DFT results

| Crystal | System | Theory | Remark | Stable charge state q for any EF in the a-InGaZn₄O₇ gap [e] |
|---|---|---|---|---|
| an O vacancy near the interface of amorphous Al2O3 on amorphous InGaZn4O7 | 0.4 Å into the amorphous Al2O3 from interface 2, at a site bonded to 2 Al + 1 In | HSE | one site in one model; shallow levels aren't counted; a nearby site is lower; a lower state of another sort isn't counted; includes a wider rearrangement of the stack; a lower structure may be missing | 2 |
| germanium on the zinc site with added hydrogen near the interface of a-HfO₂ on a-InGaZn₄O₇ | depth in a-InGaZn₄O₇ = 2.3 Å, relative to interface 1 | HSE | one site in one model; shallow levels aren't counted | 3 |